formula; symmetry; case; functional; remark; result
the gas-phase dissociative ionization e⁻ + ZrI4 → ZrI3 + I⁺ + 2 e⁻; -; -; B2GP-PLYP-D3(BJ)//ωB97X-D3(BJ); "not checked against measurements; includes a large, rough spin-orbit shift"; thermochemical threshold at 0 K 13.91 eV
isolated neutral V–Ba diatomic system; -; lowest-lying state found, central collision (b = 0), energy in the centre-of-mass frame; scalar-relativistic PBE0; not checked against measurements; "minimum approach distance at an energy of 1000 eV 0.615 Å; minimum approach distance at an energy of 3000 eV 0.4378 Å"
amorphous In-Ga-Zn oxide (In:Ga:Zn = 5:1:6); -; O atom (bonded to 1 In and 3 Zn at 1.99 to 2.14 Å), defect-free, quenched sample 4; r2SCAN meta-GGA; "such values missed their lab check; a learned potential made the glass"; "¹⁷O quadrupole coupling constant (C_Q) 3.53 MHz; electric field gradient asymmetry parameter 0.44"
cleavage of chlorine from surface-bound MoOCl4, with MoOCl3 and Cl both staying adsorbed, on Mo5Si3(110) terminated by silicon; -; -; rev-vdW-DF2; "this method puts whole depositions too far uphill; a bond is so stretched that an adsorbate may be little more than its pieces"; ΔE of reaction with adsorbates at infinite separation -1.19 eV
GaCl2(H2O)–AsH2 molecule in water; -; starting structure, before any attack on the bond at the dash; B3LYP-D4/C-PCM; -; length of the Ga–As bond to the leaving group 2.421 Å
F_O in orthorhombic Hf0.5Zr0.5O2 between TiN(111) electrodes with 5.6 extra O per nm²; -; in Hf0.5Zr0.5O2 (orthorhombic), d = 3.8 Å from the outer electrode plane at interface 1, bonded neighbors 2 Hf + 1 Zr, 6.3x10^13 cm^-2; LAK; one site in one model; "Bader electrons gained by the electrode from the defect 0.32; Bader effective charge of the F atom (negative = electrons gained) -0.82 e"
the gas-phase ion-pair formation e⁻ + SnCl3(OMe) → SnCl3⁻ + OCH3⁺ (rearranged) + e⁻; -; -; PBE0-D3(BJ)//ωB97X-D3(BJ); not checked against measurements; thermochemical threshold at 0 K 6.20 eV
C (carbon); Fd-3m, cubic; 1/2[1-10](111) slip, shuffle-type slip, 10×10²⁰ h⁺/cm³ of free carriers; LDA on r2SCAN geometries; not checked against measurements; γus (normal relaxation only) 9818 mJ/m²
InP (indium phosphide); F-43m, cubic; Ge substituting for In at an intrinsic stacking fault (ISF) on (111), charge state +1, relative to its bulk site on the lower-energy side of the polar fault; PBEsol on rescaled r2SCAN geometries (VASP); "not checked against measurements; uncertain by about 0.005 eV from the potential step across the fault"; "site energy at 0.4 Å from the fault center toward the cation face (hexagonal stacking) 0.029 eV; relative energy of the site in a hexagonally stacked layer 3.0 Å from the fault centre towards the anion-terminated face 0.050 eV; E_seg (cubic stacking, 3.9 Å from the fault midplane toward the cation face) -0.001 eV"
amorphous In-Zn oxide (In:Zn = 1:5); -; "O atom (bonded to 5 Zn; 2.62 Å from the defect) at interstitial H (charge -1; as H on metal; nearest metals Zn at 1.6 Å, In at 2.1 Å, Zn at 2.6 Å, Zn at 3.2 Å and Zn at 3.2 Å)"; HSE06 on r2SCAN geometries; "such values missed their lab check; a learned potential made the glass; usually not the lowest form at this charge"; ¹⁷O quadrupole coupling constant (C_Q) 2.55 MHz
polar-oriented GaN with SiO2 overlayers; -; "O vacancy (charge +2; 3.6 Å into the amorphous SiO2 from the interface at the Ga face (0001) of GaN; nearest its centre are O at 2.3 Å, O at 2.5 Å and Si at 2.5 Å) in a stack"; PBEsol on HSE06 geometries; "atoms' shifts narrowly missed their lab check; one small model of the interface; atoms move off their sites"; "initial-state O 1s BE with the defect minus that without it, for one atom 2.3 Å from the defect center 1.06 eV; initial-state O 1s BE with the defect minus that without it, for one atom 2.5 Å from the defect center 0.88 eV; initial-state Si 2p BE with the defect minus that without it, for one atom 2.5 Å from the defect center 1.15 eV; initial-state O 1s BE with the defect minus that without it, for one atom 2.6 Å from the defect center 0.81 eV; initial-state O 1s BE shift due to the defect for the atom with the lower of 2 distinct values 2.7 Å from its center 0.73 eV; change in O 1s binding energy on introducing the defect (initial-state model, single atom, higher in value of 2 kinds of site 2.7 Å from the defect centre) 1.69 eV"
the product complex of the gas-phase silylation RhCl3 + Si2H6 → Rh(SiH3)Cl2 + SiH3Cl; -; singlet; r2SCAN-D4//ωB97X-D3(BJ); "not checked against measurements; a ground state's spin is unsure"; 298 K enthalpy referenced to the isolated reactants -294.4 kJ/mol
Al3Ta (tantalum trialuminide); I4/mmm, tetragonal; missing Al atom (VAl), Strukturbericht D0_22; PBEsol + transition-state theory with r2SCAN vibrations; the same calculation in r2SCAN missed its lab check on diffusion in compounds; log10(D_defect,c / cm² s⁻¹) at 300 °C -12.2
aqueous conversion of [HfCl3(H2O)5]⁺ (dodecahedral, singlet) to [HfCl3(H2O)4]⁺ (pentagonal bipyramidal, singlet); -; water in the balanced reaction taken as liquid; ωB97M-V/SMD//B3LYP-D4 with 12 explicit outer waters and a learned potential's vibrations; "not checked against measurements; unsure by about 10 kJ/mol"; ΔG° at 25 °C 8.0 kJ/mol
an O vacancy holding one H in amorphous In-Zn oxide (In:Zn = 1:2); -; mean over sites, Fermi level at the conduction band minimum, against ½O2 and ½H2; DD-PBE0; "a learned potential made the glass; not checked against measurements"; E^f (q = +1) 2.86 eV
low-density non-crystalline InGaZnO4 (mass density 5.53 g/cm³); -; "O atom (bonded to 2 In, 1 Ga and 1 Zn; 3.60 Å from the defect) at interstitial H (charge +1; as a hydroxyl; nearest metals Zn at 2.3 Å, Zn at 2.4 Å, In at 2.5 Å, Ga at 2.7 Å and Ga at 3.4 Å)"; r2SCAN meta-GGA; "not checked against measurements; a learned potential made the glass; without the cell's charged background, about 0.2 eV higher per unit of positive charge; with the core hole its sign may differ"; "O 1s binding energy shift in the initial-state approximation, relative to the O mean in the pristine film 0.80 eV; initial-state ΔBE(O 1s) vs. the same atom without the defect 0.47 eV"